r²SCAN predicts that the Fe3Sn (10-10) surface (space group P63/mmc) (13.9 Å film) has a work function φ of 4.55 eV.
LDA gives Li substituting for Fe (site 1 of 2) in FeSi2 (space group Cmce) (1 in 8) (remark: doubtful: it includes the strain energy of another functional's geometry) an energy of substitution of 3.55 eV.
GGA-PBEsol predicts that S_Cl (site 2 of 2) in rubidium chloride (space group R3m) (25% S) has a total spin magnetic moment of the cell of 1 Bohr magnetons.
r²SCAN gives the Ag2GeS2Te (100) surface (space group Imm2) (4.1 Å film) a VBM depth below vacuum of 5.45 eV.
HSE gives the Rh3CuGa4 (100) surface (space group I4/mmm) (6.0 Å film) a work function φ of 4.57 eV.
GGA-PBEsol gives Ge7C (space group Imm2) a lattice parameter a of 3.820 Å, a cell length b of 24.99 Å and a unit cell dimension c of 6.602 Å.
PBEsol+D3(BJ) predicts that the (010) surface of SrLaAuSTe2 (space group Cmcm) (14.4 Å film) has an electron affinity (EA) of 2.68 eV.
PET-OMat-S (machine-learned potential) gives neutral V_Ni (11-fold site) in Pd3Ni3Ag2Sn4 (space group P2/m) (24-atom cell, from the pure elements) a formation enthalpy of -0.08 eV.
r²SCAN gives Hf_Zr in Zr2IrNi3Si4 (space group P-4m2) (1 in 8) a lattice parameter a of 3.838 Å, a unit cell dimension c of 9.452 Å, an average of the 17 shortest interatomic distances from the doping site of 3.009 Å and a relative change in mean atomic volume of -0.184 %.
SOGGA gives the Ag5Al (010) surface (space group Cmmm) (6.0 Å film) a density of electronic states g(E) within roughly 0.2 eV on either side of the Fermi level of 0.367 states/eV per atom.
r²SCAN+rVV10 predicts that CuAgCl8 (space group C2) has a volume of 26.5 Å^3/atom.
r²SCAN predicts that the (11-20) surface of CoCu3 (space group P-6m2) (5.0 Å film) has a surface energy of 1.96 J/m2.
r²SCAN predicts that Ru2Co3NiAl6 (space group Pmmm) has a density of electronic states g(E) within roughly 0.4 eV on either side of the Fermi level of 0.378 states/eV per atom.
HISS gives Ti_V (next to 6 Al and 6 V) in V5Al4 (space group I4/mmm) (1 in 15) a density of electronic states g(E) within roughly 0.4 eV on either side of the Fermi level of 0.374 states/eV per atom.
PET-OMat-S (machine-learned potential) gives CrNbCN (space group R3m) an elastic tensor component C44 of 29.52 GPa, a Poisson's ratio (Hill) of 0.373, a polycrystalline longitudinal sound velocity of 7.078 km s⁻¹, a shear sound speed (polycrystalline) of 3.188 km s⁻¹ and an elastic Debye temperature θ_D of 494.5 K.
LDA predicts that the K3Cl2I (11-20) surface (space group P-3m1) (11.4 Å film) (remark: doubtful: it includes the strain energy of another functional's geometry) has a surface energy of 0.29 J/m2.